{"compound": "InSnBi", "space_group": "I4mm", "system": "(100) surface, 5.4 Å film", "method": "r²SCAN+SOC", "remark": "doubtful", "DOS within ~0.2 eV of E_F [states/eV per atom]": 0.451}
{"compound": "CsBeF3", "space_group": "P212121", "system": "(100) surface, 4.8 Å film", "method": "DFT-HSE06", "calculated energy gap [eV]": 8.29}
{"compound": "IrIn3(110) slab", "space_group": "Pnma", "system": "slab thickness = 5.5 Å", "method": "DFT-r2SCAN", "avg. NN distance r_NN [angstrom]": 2.685, "film thickness measured between the outermost atomic centers [angstrom]": 4.126, "minimum nearest-neighbour distance [angstrom]": 2.630}
{"compound": "Ir3B2", "space_group": "Fdd2", "system": "(010) surface, 9.0 Å film", "method": "DFT (LDA)", "DOS within ~0.2 eV of E_F [states/eV per atom]": 0.672}
{"compound": "FeCo2NiPd", "space_group": "P-1", "method": "DFT-PBEsol", "net magnetic moment μ [Bohr magnetons per atom]": 1.38}
{"compound": "Sr2PdGa10", "space_group": "I4/mmm", "system": "Ba at the Sr position (BaSr), 1 out of 4", "method": "DFT (LDA)", "DOS within ~0.4 eV of E_F [states/eV per atom]": 0.299}
{"compound": "HfTiGe4(110) slab", "space_group": "C2/m", "system": "slab thickness = 5.9 Å", "method": "DFT-HSE06", "calculated energy gap [eV]": 0.00}
{"compound": "Zr3Ti3CoSeS", "space_group": "P-6", "method": "PBEsol+DMFT", "largest screened d-shell local moment in the paramagnetic phase [μ_B]": 0.165, "largest instantaneous d-electron local moment [μ_B]": 1.621, "QP mass enhancement": 1.145}